Ca₂ReOs₃ intermetallic (P6₃/mmc); r²SCAN (remark: the magnetic order is undecided); magnetic moment: 0.12 μB per atom